Relaxed structures from a DFT study of W substituting for Cu at the (211) twin boundary in θ-CuAl2

They can include metastable forms and reference structures, such as a clean host or a free molecule. Learned potentials proposed many of the starting structures, and made any amorphous part.

A periodic cell (Al96Cu47W), relaxed in r2SCAN with the first 24 atoms held:
144
Lattice="6.8402 -4.8015 0 1.689 9.603 0 0 0 28.1067" pbc="T T T"
Cu 1.464 2.077 0.713
Cu 2.308 6.878 0.713
Al 4.456 -0.753 1.02
Al 5.3 4.048 1.02
Al 5.98 -3.622 1.318
Al 6.825 1.18 1.318
Al 1.536 -0.371 1.495
Al 2.381 4.43 1.495
Al 3.8 1.877 1.702
Al 4.644 6.678 1.702
Cu 6.787 -1.255 1.821
Cu 7.631 3.546 1.821
Cu 1.587 2.341 26.371
Cu 2.431 7.142 26.371
Al 5.429 0.671 26.752
Al 6.273 5.473 26.752
Al 0.71 0.084 27.033
Al 1.554 4.885 27.033
Al 2.979 -1.721 27.088
Al 3.823 3.08 27.088
Al 6.177 -1.979 27.387
Al 7.022 2.823 27.387
Cu 3.087 0.707 27.653
Cu 3.932 5.509 27.653
Cu 5.326 0.3 3.055
Cu 6.172 5.1 3.055
Al 1.458 2.063 3.268
Al 2.303 6.862 3.263
Al 5.313 -2.184 3.706
Al 3.008 -0.561 3.672
Al 6.155 2.618 3.709
Al 3.851 4.24 3.674
Al 7.634 -0.079 4.005
Al 8.482 4.721 3.998
Cu 3.808 1.771 4.236
Cu 4.65 6.57 4.231
Cu 2.3 3.237 5.402
Cu 3.143 8.033 5.394
Al 5.302 0.244 5.614
Al 6.152 5.043 5.604
Al 6.808 -2.41 5.921
Al 7.647 2.392 5.927
Al 2.314 0.768 6.05
Al 3.161 5.571 6.06
Al 3.809 -1.881 6.33
Al 4.66 2.925 6.342
Cu 7.645 -0.08 6.56
Cu 8.496 4.716 6.551
Cu 5.312 -3.411 7.709
Cu 6.157 1.393 7.743
Al 2.311 3.182 7.949
Al 3.156 7.988 7.944
Al 6.143 -1.092 8.349
Al 3.811 0.544 8.278
Al 4.654 5.342 8.28
Al 6.992 3.728 8.356
Al 0.821 1.048 8.673
Al 1.676 5.858 8.672
Cu 3.805 -1.932 8.869
Cu 4.653 2.875 8.886
Cu 2.328 -0.469 10.078
Cu 3.166 4.313 10.093
Al 5.314 -3.457 10.246
Al 6.155 1.38 10.284
Al 0.848 3.469 10.544
Al 1.693 8.301 10.583
Al 4.045 6.651 10.711
Al 3.206 1.85 10.761
Al 4.644 -0.742 10.979
Al 5.492 4.058 11.023
Cu 0.821 0.985 11.222
Cu 1.657 5.797 11.194
Cu 6.143 -2.237 12.259
Cu 7.027 2.587 12.313
Al 2.291 -0.603 12.71
Al 3.176 4.232 12.667
Al 7.069 0.025 13.003
Al 4.798 1.787 13.022
Al 5.6 6.555 12.96
Al 1.609 2.108 13.242
Al 8.105 4.844 13.247
Al 2.449 6.821 13.23
Cu 4.621 -0.669 13.534
Cu 5.555 4.157 13.601
Cu 6.144 -2.071 14.687
Cu 7.071 2.568 14.733
Al 3.385 0.759 15.1
Al 4.074 5.553 15.074
Al 1.682 3.536 15.411
Al 6.104 0.312 15.538
Al 2.59 8.127 15.47
W 0.899 1.052 15.612
Al 6.931 5.053 15.619
Al 3.912 -1.921 15.764
Al 4.826 2.962 15.78
Cu 1.689 5.91 15.934
Cu 2.42 -0.418 17.144
Cu 3.221 4.445 17.128
Al 6.298 -2.197 17.28
Al 7.074 2.638 17.374
Al 2.318 2.089 17.689
Al 4.72 0.483 17.782
Al 5.506 5.287 17.8
Al 3.249 6.866 17.859
Al 0.062 -0.001 18.004
Al 0.872 4.774 18.113
Cu 3.938 -1.835 18.312
Cu 4.682 2.941 18.316
Cu 5.409 -3.286 19.482
Cu 6.239 1.523 19.494
Al 2.415 -0.301 19.691
Al 3.242 4.528 19.681
Al 0.92 2.389 19.988
Al 1.73 7.198 20.016
Al 5.407 -0.824 20.147
Al 6.241 3.984 20.119
Al 3.88 1.835 20.432
Al 4.755 6.633 20.445
Cu 0.07 0.064 20.611
Cu 0.896 4.867 20.659
Cu 2.404 3.405 21.796
Cu 3.246 8.198 21.8
Al 5.415 -3.186 22.025
Al 6.254 1.637 22.041
Al 3.897 -0.523 22.361
Al 1.568 1.081 22.407
Al 4.751 4.273 22.36
Al 2.41 5.882 22.433
Al 6.887 -1.04 22.771
Al 7.742 3.766 22.764
Cu 3.905 1.947 22.977
Cu 4.755 6.748 22.977
Cu 5.393 0.514 24.175
Cu 6.242 5.314 24.17
Al 2.413 3.483 24.325
Al 3.255 8.289 24.325
Al 6.896 -3.405 24.605
Al 7.731 1.401 24.618
Al 4.523 -1.811 24.82
Al 5.37 2.989 24.821
Al 3.066 0.788 25.099
Al 3.907 5.592 25.094
Cu 6.903 -0.923 25.312
Cu 7.75 3.886 25.319

A periodic cell (Al96Cu47W), relaxed in r2SCAN with the first 24 atoms held:
144
Lattice="6.8402 -4.8015 0 1.689 9.603 0 0 0 28.1067" pbc="T T T"
Cu 1.464 2.077 0.713
Cu 2.308 6.878 0.713
Al 4.456 -0.753 1.02
Al 5.3 4.048 1.02
Al 5.98 -3.622 1.318
Al 6.825 1.18 1.318
Al 1.536 -0.371 1.495
Al 2.381 4.43 1.495
Al 3.8 1.877 1.702
Al 4.644 6.678 1.702
Cu 6.787 -1.255 1.821
Cu 7.631 3.546 1.821
Cu 1.587 2.341 26.371
Cu 2.431 7.142 26.371
Al 5.429 0.671 26.752
Al 6.273 5.473 26.752
Al 0.71 0.084 27.033
Al 1.554 4.885 27.033
Al 2.979 -1.721 27.088
Al 3.823 3.08 27.088
Al 6.177 -1.979 27.387
Al 7.022 2.823 27.387
Cu 3.087 0.707 27.653
Cu 3.932 5.509 27.653
Cu 5.328 0.292 3.048
Cu 6.168 5.097 3.052
Al 1.455 2.05 3.255
Al 2.303 6.855 3.259
Al 5.307 -2.192 3.7
Al 3.007 -0.579 3.662
Al 6.152 2.614 3.699
Al 3.851 4.227 3.665
Al 7.639 -0.091 3.991
Al 8.48 4.711 3.996
Cu 3.807 1.75 4.221
Cu 4.65 6.555 4.242
Cu 2.298 3.212 5.374
Cu 3.145 8.02 5.395
Al 5.3 0.217 5.597
Al 6.152 5.025 5.605
Al 6.801 -2.432 5.908
Al 7.647 2.372 5.903
Al 2.317 0.75 6.038
Al 3.15 5.546 6.047
Al 3.813 -1.895 6.342
Al 4.654 2.895 6.311
Cu 7.642 -0.118 6.528
Cu 8.496 4.705 6.538
Cu 5.315 -3.43 7.725
Cu 6.158 1.365 7.696
Al 2.288 3.129 7.916
Al 3.159 7.968 7.943
Al 3.811 0.512 8.264
Al 6.977 3.691 8.293
Al 4.654 5.311 8.266
Al 6.148 -1.106 8.351
Al 1.675 5.811 8.622
Al 0.804 1.012 8.691
Cu 4.632 2.835 8.836
Cu 3.804 -1.958 8.881
Cu 3.129 4.262 10.033
Cu 2.347 -0.476 10.081
Al 6.126 1.283 10.184
Al 5.311 -3.46 10.275
Al 1.696 8.248 10.442
Al 0.801 3.426 10.576
Al 3.992 6.625 10.681
Al 3.231 1.823 10.774
Al 5.435 4.049 10.936
Al 4.657 -0.798 11.035
Cu 1.644 5.723 11.171
Cu 0.814 0.946 11.256
Cu 6.959 2.533 12.09
Cu 6.121 -2.31 12.354
Al 2.342 -0.601 12.641
Al 3.116 4.152 12.613
Al 7.834 4.734 12.957
Al 5.491 6.564 12.963
Al 7.098 0.029 13.11
Al 4.779 1.73 13.103
Al 2.46 6.828 13.198
Al 1.519 1.99 13.355
Cu 5.416 4.148 13.525
Cu 4.637 -0.732 13.612
W 7.096 2.551 14.597
Cu 6.248 -2.147 14.805
Al 3.19 0.695 15.092
Al 4.084 5.523 15.08
Al 2.559 8.328 15.414
Al 1.769 3.502 15.471
Al 6.119 0.29 15.617
Al 7.025 5.046 15.578
Al 3.913 -1.926 15.78
Al 4.762 2.83 15.787
Cu 0.899 1.189 15.958
Cu 1.784 5.929 15.997
Cu 3.279 4.449 17.146
Cu 2.351 -0.371 17.151
Al 7.082 2.708 17.296
Al 6.252 -2.086 17.356
Al 4.672 0.529 17.791
Al 2.397 2.123 17.818
Al 5.583 5.338 17.776
Al 3.277 6.916 17.832
Al 0.044 0.029 18.124
Al 0.937 4.812 18.143
Cu 3.912 -1.796 18.328
Cu 4.737 3.005 18.353
Cu 5.413 -3.232 19.518
Cu 6.268 1.561 19.475
Al 2.411 -0.244 19.695
Al 3.27 4.542 19.723
Al 0.907 2.428 20.02
Al 1.749 7.218 20.007
Al 5.398 -0.763 20.15
Al 6.254 4.02 20.147
Al 4.744 6.679 20.435
Al 3.906 1.869 20.45
Cu 0.069 0.093 20.654
Cu 0.915 4.896 20.663
Cu 2.405 3.425 21.827
Cu 3.251 8.229 21.813
Al 6.255 1.651 22.035
Al 5.421 -3.147 22.052
Al 3.914 -0.507 22.373
Al 1.579 1.099 22.435
Al 4.75 4.293 22.379
Al 2.418 5.909 22.439
Al 6.897 -1.011 22.78
Al 7.743 3.786 22.779
Cu 3.916 1.962 22.983
Cu 4.759 6.768 22.974
Cu 5.401 0.529 24.187
Cu 6.242 5.328 24.181
Al 2.419 3.499 24.341
Al 3.262 8.296 24.339
Al 6.891 -3.395 24.616
Al 7.736 1.409 24.618
Al 4.53 -1.8 24.827
Al 5.375 3 24.834
Al 3.072 0.797 25.099
Al 3.914 5.603 25.098
Cu 6.909 -0.913 25.317
Cu 7.752 3.89 25.317

A periodic cell (Al96Cu47W), relaxed in r2SCAN with the first 24 atoms held:
144
Lattice="6.8402 -4.8015 0 1.689 9.603 0 0 0 28.1067" pbc="T T T"
Cu 1.464 2.077 0.713
Cu 2.308 6.878 0.713
Al 4.456 -0.753 1.02
Al 5.3 4.048 1.02
Al 5.98 -3.622 1.318
Al 6.825 1.18 1.318
Al 1.536 -0.371 1.495
Al 2.381 4.43 1.495
Al 3.8 1.877 1.702
Al 4.644 6.678 1.702
Cu 6.787 -1.255 1.821
Cu 7.631 3.546 1.821
Cu 1.587 2.341 26.371
Cu 2.431 7.142 26.371
Al 5.429 0.671 26.752
Al 6.273 5.473 26.752
Al 0.71 0.084 27.033
Al 1.554 4.885 27.033
Al 2.979 -1.721 27.088
Al 3.823 3.08 27.088
Al 6.177 -1.979 27.387
Al 7.022 2.823 27.387
Cu 3.087 0.707 27.653
Cu 3.932 5.509 27.653
Cu 5.317 0.262 3.06
Cu 6.167 5.067 3.061
Al 1.439 2.008 3.25
Al 2.297 6.821 3.259
Al 5.306 -2.228 3.707
Al 2.988 -0.641 3.678
Al 6.143 2.579 3.698
Al 3.844 4.169 3.668
Al 7.633 -0.133 3.99
Al 8.477 4.662 4.026
Cu 3.789 1.682 4.239
Cu 4.647 6.495 4.256
Cu 2.281 3.132 5.371
Cu 3.133 7.93 5.418
Al 5.272 0.106 5.597
Al 6.136 4.94 5.62
Al 6.787 -2.554 5.931
Al 7.631 2.264 5.91
Al 2.293 0.655 6.064
Al 3.141 5.455 6.058
Al 4.647 2.818 6.316
Al 3.805 -2.024 6.401
Cu 7.615 -0.22 6.513
Cu 8.469 4.58 6.576
Cu 6.133 1.231 7.69
Cu 5.3 -3.578 7.775
Al 2.242 3.023 7.893
Al 3.168 7.846 7.964
Al 6.134 -1.243 8.341
Al 3.8 0.315 8.276
Al 4.62 5.181 8.303
Al 6.966 3.54 8.353
Al 1.643 5.711 8.625
Al 0.817 0.888 8.693
Cu 4.565 2.653 8.803
Cu 3.81 -2.181 8.996
Cu 3.067 4.151 9.986
Cu 2.379 -0.657 10.122
Al 6.185 1.112 10.213
Al 6.976 5.858 10.419
Al 1.798 8.062 10.473
Al 0.779 3.3 10.565
Al 3.21 1.689 10.747
Al 5.414 3.665 10.783
Al 4.714 -0.936 11.006
Al 4.192 6.288 11.011
Cu 0.855 0.883 11.195
Cu 1.675 5.646 11.222
Cu 7.056 2.459 12.229
Cu 6.042 -2.499 12.418
Al 3.088 4.105 12.622
Al 2.323 -0.443 12.665
Al 7.052 -0.095 12.965
Al 8.172 4.587 13.008
Al 4.819 2.065 13.094
W 5.596 4.644 13.135
Al 2.434 6.833 13.309
Al 3.776 -2.464 13.354
Al 1.464 2.07 13.36
Cu 4.655 -0.295 13.628
Cu 7.109 2.956 14.674
Cu 6.269 -1.766 14.78
Al 4.175 5.827 15.135
Al 3.288 1.116 15.164
Al 1.758 3.811 15.377
Al 7.01 5.477 15.353
Al 2.613 8.598 15.414
Al 6.22 0.657 15.529
Al 4.829 3.31 15.589
Cu 1.804 6.269 15.823
Al 3.969 -1.509 15.867
Cu 0.897 1.456 15.877
Cu 2.395 -0.051 17.146
Cu 3.256 4.719 17.109
Al 6.287 -1.837 17.347
Al 7.115 2.947 17.259
Al 4.736 0.76 17.731
Al 5.617 5.579 17.661
Al 2.405 2.411 17.773
Al 3.266 7.194 17.769
Al 0.068 0.274 18.041
Al 0.955 5.103 18.043
Cu 4.785 3.24 18.238
Cu 3.912 -1.553 18.34
Cu 5.43 -3.049 19.45
Cu 6.285 1.773 19.438
Al 2.42 -0.031 19.7
Al 3.273 4.744 19.66
Al 0.923 2.582 20.002
Al 1.776 7.387 19.991
Al 5.423 -0.572 20.118
Al 6.256 4.228 20.08
Al 3.944 2.084 20.396
Al 4.764 6.854 20.409
Cu 0.074 0.249 20.616
Cu 0.925 5.06 20.609
Cu 2.428 3.573 21.788
Cu 3.267 8.373 21.801
Al 5.423 -3.035 22.021
Al 6.267 1.769 22.017
Al 4.776 4.394 22.34
Al 3.926 -0.406 22.35
Al 1.591 1.244 22.399
Al 2.436 6.039 22.4
Al 6.916 -0.906 22.741
Al 7.759 3.894 22.747
Cu 3.929 2.065 22.96
Cu 4.772 6.86 22.959
Cu 5.413 0.595 24.166
Cu 6.259 5.397 24.167
Al 2.411 3.547 24.334
Al 3.261 8.348 24.339
Al 6.907 -3.36 24.601
Al 7.749 1.441 24.602
Al 4.535 -1.738 24.816
Al 5.382 3.066 24.814
Al 3.086 0.852 25.077
Al 3.929 5.65 25.077
Cu 6.908 -0.882 25.311
Cu 7.754 3.92 25.311

A periodic cell (Al96Cu47W), relaxed in r2SCAN with the first 24 atoms held:
144
Lattice="6.8402 -4.8015 0 1.689 9.603 0 0 0 28.1067" pbc="T T T"
Cu 1.464 2.077 0.713
Cu 2.308 6.878 0.713
Al 4.456 -0.753 1.02
Al 5.3 4.048 1.02
Al 5.98 -3.622 1.318
Al 6.825 1.18 1.318
Al 1.536 -0.371 1.495
Al 2.381 4.43 1.495
Al 3.8 1.877 1.702
Al 4.644 6.678 1.702
Cu 6.787 -1.255 1.821
Cu 7.631 3.546 1.821
Cu 1.587 2.341 26.371
Cu 2.431 7.142 26.371
Al 5.429 0.671 26.752
Al 6.273 5.473 26.752
Al 0.71 0.084 27.033
Al 1.554 4.885 27.033
Al 2.979 -1.721 27.088
Al 3.823 3.08 27.088
Al 6.177 -1.979 27.387
Al 7.022 2.823 27.387
Cu 3.087 0.707 27.653
Cu 3.932 5.509 27.653
Cu 5.323 0.288 3.06
Cu 6.174 5.089 3.051
Al 1.457 2.053 3.257
Al 2.299 6.848 3.252
Al 5.313 -2.197 3.702
Al 3.001 -0.584 3.668
Al 6.147 2.604 3.693
Al 3.85 4.215 3.669
Al 7.643 -0.099 3.99
Al 8.486 4.706 4.005
Cu 3.799 1.741 4.241
Cu 4.649 6.541 4.216
Cu 2.31 3.211 5.392
Cu 3.143 7.99 5.379
Al 5.303 0.199 5.607
Al 6.144 4.998 5.583
Al 6.826 -2.464 5.92
Al 7.635 2.353 5.893
Al 2.303 0.731 6.068
Al 3.166 5.543 6.062
Al 3.82 -1.933 6.311
Al 4.667 2.887 6.345
Cu 7.655 -0.105 6.522
Cu 8.491 4.657 6.548
Cu 5.284 -3.473 7.672
Cu 6.158 1.333 7.713
Al 2.311 3.156 7.92
Al 3.173 7.884 7.909
Al 6.152 -1.134 8.297
Al 3.829 0.451 8.251
Al 6.956 3.638 8.298
Al 4.666 5.256 8.283
Al 0.814 1.01 8.624
Al 1.652 5.797 8.71
Cu 3.847 -2.012 8.875
Cu 4.616 2.771 8.89
Cu 2.341 -0.626 10.038
Cu 3.166 4.271 10.091
Al 5.296 -3.582 10.228
Al 6.136 1.247 10.27
Al 0.821 3.402 10.51
Al 1.62 8.136 10.524
Al 3.243 1.789 10.8
Al 4.114 6.527 10.75
Al 4.628 -0.842 11.032
Al 5.435 3.917 11.051
W 0.829 0.886 11.249
Cu 1.666 5.688 11.289
Cu 6.956 2.42 12.336
Cu 6.102 -2.309 12.363
Al 2.264 -0.679 12.786
Al 3.131 4.135 12.752
Al 7.023 -0.076 13.059
Al 7.891 4.655 13.059
Al 5.538 6.568 13.115
Al 4.754 1.756 13.173
Al 1.569 1.972 13.418
Al 2.377 6.752 13.393
Cu 4.622 -0.701 13.626
Cu 5.495 4.14 13.629
Cu 6.234 -2.052 14.827
Cu 7.07 2.688 14.773
Al 4.086 5.55 15.138
Al 3.287 0.745 15.17
Al 1.708 3.621 15.417
Al 2.554 8.391 15.452
Al 6.159 0.375 15.608
Al 7.014 5.174 15.579
Al 3.901 -1.892 15.811
Al 4.767 2.948 15.809
Cu 0.921 1.237 15.902
Cu 1.747 6.037 15.928
Cu 2.383 -0.306 17.171
Cu 3.217 4.485 17.155
Al 7.094 2.746 17.348
Al 6.255 -2.062 17.371
Al 4.695 0.57 17.785
Al 2.384 2.179 17.795
Al 5.555 5.368 17.761
Al 3.244 6.974 17.795
Al 0.07 0.08 18.094
Al 0.91 4.887 18.108
Cu 3.904 -1.769 18.346
Cu 4.749 3.045 18.34
Cu 5.418 -3.221 19.5
Cu 6.257 1.595 19.497
Al 2.413 -0.223 19.708
Al 3.247 4.58 19.703
Al 0.911 2.44 20.017
Al 1.758 7.237 20.014
Al 5.406 -0.751 20.147
Al 6.245 4.056 20.15
Al 3.899 1.901 20.444
Al 4.746 6.689 20.444
Cu 0.068 0.106 20.647
Cu 0.906 4.92 20.651
Cu 2.404 3.444 21.811
Cu 3.255 8.242 21.812
Al 5.419 -3.142 22.044
Al 6.259 1.67 22.045
Al 3.907 -0.494 22.374
Al 1.581 1.116 22.426
Al 4.749 4.306 22.379
Al 2.425 5.919 22.431
Al 6.898 -1.002 22.772
Al 7.748 3.796 22.776
Cu 3.914 1.975 22.981
Cu 4.764 6.778 22.983
Cu 5.402 0.535 24.181
Cu 6.248 5.336 24.182
Al 2.418 3.506 24.336
Al 3.263 8.304 24.336
Al 6.896 -3.392 24.613
Al 7.738 1.411 24.614
Al 4.53 -1.792 24.829
Al 5.373 3.009 24.827
Al 3.072 0.803 25.097
Al 3.916 5.605 25.095
Cu 6.907 -0.91 25.316
Cu 7.754 3.892 25.317

A periodic cell (Al96Cu47W), relaxed in r2SCAN with the first 24 atoms held:
144
Lattice="6.8402 -4.8015 0 1.689 9.603 0 0 0 28.1067" pbc="T T T"
Cu 1.464 2.077 0.713
Cu 2.308 6.878 0.713
Al 4.456 -0.753 1.02
Al 5.3 4.048 1.02
Al 5.98 -3.622 1.318
Al 6.825 1.18 1.318
Al 1.536 -0.371 1.495
Al 2.381 4.43 1.495
Al 3.8 1.877 1.702
Al 4.644 6.678 1.702
Cu 6.787 -1.255 1.821
Cu 7.631 3.546 1.821
Cu 1.587 2.341 26.371
Cu 2.431 7.142 26.371
Al 5.429 0.671 26.752
Al 6.273 5.473 26.752
Al 0.71 0.084 27.033
Al 1.554 4.885 27.033
Al 2.979 -1.721 27.088
Al 3.823 3.08 27.088
Al 6.177 -1.979 27.387
Al 7.022 2.823 27.387
Cu 3.087 0.707 27.653
Cu 3.932 5.509 27.653
Cu 5.326 0.293 3.05
Cu 6.169 5.092 3.051
Al 1.453 2.046 3.256
Al 2.297 6.848 3.259
Al 5.307 -2.193 3.697
Al 3.008 -0.582 3.669
Al 6.152 2.609 3.697
Al 3.849 4.221 3.667
Al 7.638 -0.097 3.995
Al 8.481 4.705 3.996
Cu 3.803 1.747 4.23
Cu 4.648 6.551 4.23
Cu 2.296 3.202 5.385
Cu 3.14 8.004 5.391
Al 5.301 0.211 5.593
Al 6.145 5.01 5.594
Al 6.802 -2.449 5.905
Al 7.647 2.353 5.907
Al 2.309 0.737 6.046
Al 3.154 5.536 6.046
Al 3.81 -1.908 6.327
Al 4.653 2.895 6.328
Cu 7.645 -0.126 6.539
Cu 8.489 4.679 6.539
Cu 5.307 -3.451 7.699
Cu 6.149 1.349 7.694
Al 2.299 3.13 7.933
Al 3.138 7.928 7.935
Al 6.131 -1.126 8.326
Al 3.807 0.485 8.266
Al 6.975 3.675 8.324
Al 4.65 5.287 8.268
Al 0.82 1 8.658
Al 1.66 5.793 8.655
Cu 3.792 -1.99 8.863
Cu 4.639 2.816 8.861
Cu 2.315 -0.542 10.064
Cu 3.159 4.254 10.078
Al 5.302 -3.504 10.225
Al 6.141 1.286 10.219
Al 0.817 3.393 10.52
Al 1.675 8.189 10.504
Al 3.208 1.777 10.735
Al 4.036 6.583 10.726
Al 4.649 -0.815 10.977
Al 5.501 3.983 10.962
Cu 0.813 0.915 11.199
Cu 1.643 5.702 11.191
Cu 6.984 2.458 12.249
Cu 6.122 -2.35 12.273
Al 2.287 -0.688 12.625
Al 3.148 4.127 12.636
Al 7.903 4.702 12.946
Al 7.031 -0.086 12.967
Al 4.753 1.704 13.002
Al 5.586 6.502 13.011
Al 1.551 1.972 13.259
Al 2.386 6.773 13.252
Cu 4.62 -0.732 13.531
Cu 5.507 4.077 13.511
Cu 6.249 -2.082 14.72
Cu 7.046 2.667 14.717
Al 3.218 0.697 15.003
Al 4.077 5.524 15.001
Al 1.719 3.557 15.299
Al 2.562 8.373 15.303
Al 6.089 0.355 15.478
Al 6.997 5.14 15.462
Al 3.877 -1.911 15.686
Al 4.711 2.9 15.667
Cu 0.875 1.181 15.811
Cu 1.722 6.037 15.809
Cu 2.377 -0.345 17.066
W 3.212 4.429 17.138
Al 6.164 -2.137 17.269
Al 7.09 2.696 17.289
Al 5.585 5.351 17.711
Al 4.759 0.495 17.755
Al 2.332 2.079 17.783
Al 3.221 6.965 17.776
Al 0.054 0.031 18.053
Al 0.864 4.793 18.127
Cu 3.893 -1.776 18.307
Cu 4.79 2.952 18.351
Cu 5.389 -3.271 19.469
Cu 6.301 1.559 19.491
Al 2.395 -0.225 19.643
Al 3.25 4.581 19.752
Al 1.769 7.23 20.041
Al 5.414 -0.794 20.123
Al 0.891 2.397 20.054
Al 6.273 4.008 20.165
Al 4.754 6.715 20.445
Al 3.93 1.845 20.462
Cu 0.07 0.091 20.646
Cu 0.88 4.89 20.695
Cu 2.405 3.414 21.813
Cu 3.263 8.258 21.824
Al 5.423 -3.145 22.023
Al 6.259 1.638 22.064
Al 4.743 4.291 22.349
Al 3.922 -0.494 22.355
Al 2.448 5.9 22.416
Al 1.561 1.11 22.457
Al 6.892 -1.022 22.793
Al 7.741 3.78 22.762
Cu 3.914 1.955 22.992
Cu 4.773 6.781 22.972
Cu 5.4 0.526 24.197
Cu 6.237 5.327 24.17
Al 2.42 3.501 24.332
Al 3.268 8.297 24.341
Al 6.88 -3.395 24.629
Al 7.744 1.407 24.613
Al 4.528 -1.799 24.823
Al 5.37 3.006 24.826
Al 3.071 0.8 25.104
Al 3.918 5.608 25.096
Cu 6.911 -0.912 25.321
Cu 7.748 3.889 25.307

A periodic cell (Al96Cu47W), relaxed in r2SCAN with the first 24 atoms held:
144
Lattice="6.8402 -4.8015 0 1.689 9.603 0 0 0 28.1067" pbc="T T T"
Cu 1.464 2.077 0.713
Cu 2.308 6.878 0.713
Al 4.456 -0.753 1.02
Al 5.3 4.048 1.02
Al 5.98 -3.622 1.318
Al 6.825 1.18 1.318
Al 1.536 -0.371 1.495
Al 2.381 4.43 1.495
Al 3.8 1.877 1.702
Al 4.644 6.678 1.702
Cu 6.787 -1.255 1.821
Cu 7.631 3.546 1.821
Cu 1.587 2.341 26.371
Cu 2.431 7.142 26.371
Al 5.429 0.671 26.752
Al 6.273 5.473 26.752
Al 0.71 0.084 27.033
Al 1.554 4.885 27.033
Al 2.979 -1.721 27.088
Al 3.823 3.08 27.088
Al 6.177 -1.979 27.387
Al 7.022 2.823 27.387
Cu 3.087 0.707 27.653
Cu 3.932 5.509 27.653
Cu 5.321 0.277 3.048
Cu 6.166 5.08 3.054
Al 1.444 2.023 3.247
Al 2.291 6.833 3.256
Al 5.294 -2.209 3.696
Al 2.996 -0.617 3.666
Al 6.144 2.596 3.695
Al 3.843 4.192 3.667
Al 7.631 -0.121 3.993
Al 8.475 4.681 4.009
Cu 3.794 1.711 4.224
Cu 4.634 6.516 4.237
Cu 2.277 3.151 5.367
Cu 3.127 7.972 5.391
Al 5.279 0.151 5.587
Al 6.135 4.975 5.6
Al 6.777 -2.504 5.907
Al 7.631 2.307 5.903
Al 2.3 0.689 6.045
Al 3.13 5.498 6.042
Al 3.791 -1.961 6.345
Al 4.64 2.843 6.307
Cu 7.626 -0.194 6.522
Cu 8.478 4.629 6.566
Cu 5.29 -3.508 7.727
Cu 6.136 1.289 7.669
Al 2.265 3.03 7.9
Al 3.116 7.851 7.941
Al 6.105 -1.177 8.341
Al 3.791 0.377 8.274
Al 6.961 3.602 8.325
Al 4.63 5.195 8.261
Al 1.671 5.691 8.621
Al 0.781 0.898 8.715
Cu 4.591 2.731 8.812
Cu 3.755 -2.093 8.893
Cu 2.238 -0.686 10.103
Al 6.13 1.175 10.137
Cu 3.139 4.159 10.065
Al 5.236 -3.661 10.264
Al 0.774 3.226 10.478
Al 3.048 1.689 10.574
Al 1.49 8.015 10.634
Al 4.018 6.46 10.756
Al 4.634 -0.954 11.002
Al 5.459 3.791 11.007
Cu 1.629 5.579 11.179
Cu 0.755 0.75 11.275
Cu 6.099 -2.525 12.345
W 6.665 2.044 12.534
Al 2.296 -0.738 12.687
Al 3.102 4.217 12.654
Al 7.685 4.528 12.906
Al 7.235 -0.454 12.992
Al 4.183 1.821 13.037
Al 5.535 6.538 13.082
Al 1.483 1.897 13.426
Al 2.285 6.772 13.377
Cu 4.681 -0.616 13.521
Cu 5.338 4.09 13.659
Cu 6.251 -1.963 14.816
Cu 7.185 3.005 14.894
Al 4.076 5.628 15.109
Al 6.21 0.705 15.163
Al 3.268 0.788 15.188
Al 2.684 8.555 15.361
Al 1.628 3.755 15.547
Al 7.106 5.346 15.577
Al 3.933 -1.818 15.775
Al 4.753 3.028 15.83
Cu 0.971 1.378 15.972
Cu 1.807 6.207 15.951
Cu 2.435 -0.207 17.191
Cu 3.253 4.627 17.185
Al 6.298 -1.949 17.377
Al 7.135 2.884 17.397
Al 4.857 0.666 17.61
Al 2.462 2.276 17.824
Al 5.593 5.467 17.753
Al 3.287 7.107 17.814
Al 0.123 0.188 18.119
Al 0.941 5 18.095
Cu 3.97 -1.649 18.322
Cu 4.772 3.134 18.345
Cu 5.448 -3.122 19.504
Cu 6.281 1.662 19.478
Al 2.444 -0.15 19.723
Al 3.272 4.654 19.721
Al 0.945 2.51 20.029
Al 1.773 7.319 20.027
Al 5.43 -0.655 20.142
Al 6.277 4.139 20.135
Al 3.929 1.974 20.439
Al 4.777 6.776 20.424
Cu 0.09 0.186 20.661
Cu 0.934 4.986 20.653
Cu 2.425 3.505 21.832
Cu 3.276 8.303 21.819
Al 6.276 1.718 22.042
Al 5.434 -3.08 22.05
Al 3.926 -0.453 22.378
Al 1.6 1.176 22.433
Al 4.772 4.346 22.365
Al 2.438 5.979 22.434
Al 6.92 -0.948 22.773
Al 7.763 3.844 22.768
Cu 3.935 2.017 22.98
Cu 4.775 6.816 22.975
Cu 5.415 0.566 24.183
Cu 6.255 5.366 24.178
Al 3.27 8.324 24.345
Al 2.425 3.524 24.35
Al 6.9 -3.373 24.613
Al 7.746 1.428 24.617
Al 4.537 -1.765 24.828
Al 5.384 3.036 24.833
Al 3.083 0.826 25.091
Al 3.925 5.63 25.09
Cu 6.911 -0.895 25.319
Cu 7.758 3.909 25.315
